When a (001)-oriented AgMgF₄ surface (P2₁/c) (5.4 Å film) is calculated with HSE12, the theoretical energy band gap is 0.00 eV.
We ran MACE-MPA-0 (machine-learned potential) on AlBa₂ (P6̄2m) and found that its polycrystalline shear modulus in the Voigt-Reuss-Hill approximation is 4.47 GPa, its polycrystalline Young's modulus (Hill) is 12.37 GPa, its elastic stiffness coefficient c11 is 19.11 GPa, its elastic stiffness coefficient c12 is 16.52 GPa, its elastic stiffness coefficient c13 is 15.88 GPa and its elastic stiffness coefficient c33 is 25.57 GPa.
When LaBa₈ (I4/mmm) is calculated with vdW-DF3-opt2 (remark: doubtful: it includes the strain energy of another functional's geometry), the formation enthalpy is 0.10 eV/atom.
We ran PBEsol+DMFT on L10 IrV and found that its largest persistent d-electron local moment in the paramagnet is 0.302 μ_B and its highest instantaneous on-site magnetic moment of the d electrons is 1.865 μ_B.